We ran HSE06 on a vacancy of O next to a vacancy of O in θ-Al2O3 (C2/m) (charge -1, spin 1/2, on the O site with 3 Al at a mean 1.83 Å and the O site with 3 Al at a mean 1.79 Å, about C1 symmetry, nucleus: Al with 4 O at 1.89 to 2.07 Å, with the most spin) and found that its quadrupole coupling eQVzz/h of ²⁷Al is -9.32 MHz, its field-gradient asymmetry η is 0.76, its net spin on the atom (in its Voronoi cell) is 0.215 electrons, its net s spin on the atom (in its PAW sphere) is 0.080 electrons, its net p spin on the atom (in its PAW sphere) is 0.038 electrons and its net d spin on the atom (in its PAW sphere) is 0.003 electrons.
We ran HSE06 on B on Al's site next to interstitial H in wurtzite AlN (P63mc) (charge 0, spin 1/2, about Cs symmetry, nucleus: Al with 4 N at 1.89 to 1.96 Å, 3.28 Å from the atom with the most spin) (remark: this charge is never the stable one) and found that its quadrupole coupling eQVzz/h of ²⁷Al is -3.22 MHz, its field-gradient asymmetry η is 0.26, its net spin on the atom (in its Voronoi cell) is 0.020 electrons, its net s spin on the atom (in its PAW sphere) is 0.007 electrons, its net p spin on the atom (in its PAW sphere) is 0.008 electrons and its net d spin on the atom (in its PAW sphere) is 0.001 electrons.